First-principles data

Cu [Fm-3m, cubic] (tensile axis ∥ [110], all other σ_ij = 0) was studied in DFT-r2SCAN, where its transverse strain (along [001], at 10% tensile strain) equals -10.0 %.

Ir in an interstitial position (Ir_i) in 4H-SiC (net magnetization 0 μB (q = +1), 1 μB (q = 0)) was studied in DFT-HSE06 (remark: such energies were too low in their lab check), where its vertical emission energy if radiative (electron capture at charge +1) equals 0.81 eV, its vertical photoionization energy (electron release from charge 0) equals 2.11 eV, its vertical emission energy if radiative (hole capture at charge 0) equals 1.03 eV and its vertical photoionization energy (hole release from charge +1) equals 2.33 eV.

a Si dangling bond (backed by three Si) near the interface of Al-doped HfO2/SiO2 on Si(001) (0.7 Å into the Si from interface 1, the upper (001) face of Si against SiO2) was studied in TASK (remark: one site in one model; the same calculation in HSE06 failed its lab check), where its transition level above valence band of Si (0/-1) equals 0.69 eV.

The reaction Si(nBu)(OH)3 → C4H11O3Si* + H* (by O-H scission, opening one of the surface's Si-O bonds; Si(nBu)(OH)3 = butyltrihydroxysilane) on amorphous SiO2 with 4.1 OH per 100 Å² of surface (lateral cell area 1.45 nm², under 10 Pa of gas) was studied in transition-state theory on r2SCAN+rVV10 (remark: this method missed its lab check on sticking probabilities; one patch of a glass that a learned potential made; the product can fall back, so it assumes a further step that takes 1 s; the slab has a lower form), where its log10 of the net rate per site in s⁻¹, ignoring competing reactions (150 °C) equals 2.6, its log10 of the net rate per site in s⁻¹, ignoring competing reactions (250 °C) equals 0.4, its log10 of the net rate per site in s⁻¹, ignoring competing reactions (350 °C) equals -2.2 and its log10 of the net rate per site in s⁻¹, ignoring competing reactions (450 °C) equals -4.1.

Within ωB97X-D3(BJ), the bimolecular oxidative-addition reaction between Pt(CH3)2(g) and CH3CH2I(g) producing Pt(C2H5)(CH3)2I(g) is found to have a C-I distance (broken bond, in the product) of 3.69 Å, a C-I Mayer bond order (broken bond, in the product) of 0.03, a Pt-C distance (new bond in the product) of 2.01 Å, a Pt-C Mayer bond order (new bond in the product) of 0.95, a Pt-I distance (new bond in the product) of 2.61 Å and a Pt-I Mayer bond order (new bond in the product) of 0.78.

Within r2SCAN+rVV10, a Cl atom (bonded to Al; one of 3 alike) of intact adsorbed AlCl3 on Cl/Si(100)-(2×1) (1 ML, one Cl per dimer atom) (θ = 0.85 nm⁻²) is found to have a bond length Cl-Al of 2.08 Å and a height above the adsorbate-free surface's top heavy atom of 2.4 Å.

Within ωB97M-V/SMD//B3LYP-D4, the first transition state in the aqueous oxidation of the Ge-Si bond of Ge(GeH3)2(OH)-SiH3 (a cluster model of SiGe) by HO2⁻ (3 further explicit waters, etchant at 1 mol/L, multistep oxidation; at this point: Si-O forms) is found to have a Ge-Si Wiberg bond order (bond to the leaving group) of 0.96, an intrinsic atomic orbital charge on the central Ge of 0.41 e and an intrinsic atomic orbital charge on the leaving Si of 0.44 e.

An O atom (bonded to 1 In, 1 Ga and 2 Zn; 2.97 Å from the defect) at an O vacancy (charge 0; the missing O was bonded to 3 In and 1 Zn; nearest metals Zn at 1.6 Å, In at 2.0 Å, In at 2.3 Å, In at 2.5 Å and Zn at 3.0 Å) in InGaZnO4 in the amorphous phase was studied in DFT-r2SCAN (remark: such values missed their lab check; a learned potential made the glass), where its quadrupole coupling C_Q of ¹⁷O equals 3.95 MHz and its field-gradient asymmetry η equals 0.41.

Within ωB97M-V//ωB97X-D3(BJ), the gas-phase dissociation BBrI2⁺ (rearranged) → BI2⁺ + Br (remark: not checked against measurements) is found to have a dissociation energy at 0 K of 1.60 eV.

Interstitial Mg in zinc-blende GeSi [F-43m] (ordered model, charge +2, no free-carrier scattering, 1e20 defects/cm³) was studied in r2SCAN + T-matrix and Boltzmann transport (remark: this method missed its lab check on dopants that give free carriers; the real, disordered material conducts heat much less well), where its mean phonon-defect scattering rate from the force-constant change alone (0.5 THz) equals 0.0015 ns⁻¹, its mean phonon-defect scattering rate from the force-constant change alone (1 THz) equals 0.028 ns⁻¹, its mean phonon-defect scattering rate from the force-constant change alone (1.5 THz) equals 0.19 ns⁻¹, its mean phonon-defect scattering rate from the force-constant change alone (2 THz) equals 0.99 ns⁻¹, its mean phonon-defect scattering rate from the force-constant change alone (3 THz) equals 25 ns⁻¹ and its mean phonon-defect scattering rate from the force-constant change alone (4 THz) equals 54 ns⁻¹.

An In atom (bonded to 5 O; 2.54 Å from the defect) at an O vacancy (charge +2; the missing O was bonded to 3 In; nearest metals In at 2.5 Å, In at 2.5 Å, In at 2.5 Å, In at 3.3 Å and Zn at 3.4 Å) in amorphous multicomponent oxide with In, Ga and Zn cations in a mole ratio of 2:1:2 was studied in DFT-r2SCAN (remark: such values missed their lab check, which had only other elements; a learned potential made the glass; includes a lasting rearrangement of the glass), where its quadrupole coupling C_Q of ¹¹⁵In equals 199 MHz and its field-gradient asymmetry η equals 0.20.

the gas-phase dissociative ionization e⁻ + Ir(OMe) → Ir⁺ + OCH3 + 2 e⁻ was studied in CCSD(T)//ωB97X-D3(BJ) (remark: not checked against measurements; a ground state's spin is unsure), where its thermochemical threshold energy at 0 K equals 11.57 eV.